## MgAgSb (I-4m2), S substituting for Sb, under +1.2% of biaxial strain in the (001) plane, 1 in 8
r²SCAN+rVV10 results
density of states within about 0.4 eV of the Fermi level: 0.145 states/eV per atom

## ordered Hf0.75Zr0.25SeTe (Cm)
PBE+D3(BJ) results
density of states within about 0.4 eV of the Fermi level: 0.228 states/eV per atom

## hcp Zn, (10-10)-oriented surface, slab thickness = 13.6 Å
PBEsol results
remark: doubtful
density of states within about 0.4 eV of the Fermi level: 0.239 states/eV per atom

## Ti2Ta2Si3Ge (Pm)
PBE results
density of states within about 0.4 eV of the Fermi level: 0.615 states/eV per atom

## HfZrCrN3 (P3m1)
PBEsol results
density of states within about 0.4 eV of the Fermi level: 0.304 states/eV per atom
largest spin moment on one atom: 2.064 μB

## A15 Nb3Au, nickel replacing gold, 1-in-8 replacement
PBEsol results
density of states within about 0.4 eV of the Fermi level: 1.150 states/eV per atom

## Nb4VSe8 (P6_3/mmc), neutral selenium vacancy (3-fold site), 26-atom supercell
PBEsol results
density of states within about 0.4 eV of the Fermi level: 0.457 states/eV per atom
spin polarisation near the Fermi level: 22.93 %
net spin moment of the cell: 4.292 μB
largest spin moment on one atom: 1.647 μB

## Nb5C2N3 (P-6m2), Ti substituting for Nb (next to 3 C and 3 N), 5% Ti
PBEsol results
density of states within about 0.4 eV of the Fermi level: 0.451 states/eV per atom

## Au2Cu3Al5 (C2/m)
PBE results
density of states within about 0.4 eV of the Fermi level: 0.234 states/eV per atom

## LaMn2Ge2 (I4/mmm), neutral lanthanum vacancy, 25-atom supercell
PW91 results
density of states within about 0.4 eV of the Fermi level: 0.767 states/eV per atom
spin polarisation near the Fermi level: -28.50 %
net spin moment of the cell: 20.13 μB
largest spin moment on one atom: 2.197 μB

## PdSbTe (P2_13), cobalt replacing palladium, 1-in-8 replacement
PBE results
density of states within about 0.4 eV of the Fermi level: 0.476 states/eV per atom

## ScLiSn (F-43m), neutral scandium vacancy, 24-atom supercell
PBE results
density of states within about 0.4 eV of the Fermi level: 0.400 states/eV per atom

## K2PbP3 (R-3m)
WC results
remark: doubtful
density of states within about 0.4 eV of the Fermi level: 0.331 states/eV per atom

## Pd12ZrGe2Si3 (P-6)
r2SCAN results
density of states within about 0.4 eV of the Fermi level: 0.219 states/eV per atom

## ScNbSi (Fmmm), aluminum replacing silicon, doped with 8.33% aluminum
AM05 results
density of states within about 0.4 eV of the Fermi level: 0.674 states/eV per atom

## TiMoAl6 (C2/m), neutral antisite molybdenum on the aluminum sublattice (next to 8 Al, 1 Mo and 3 Ti), 24-atom supercell
LDA results
density of states within about 0.4 eV of the Fermi level: 0.467 states/eV per atom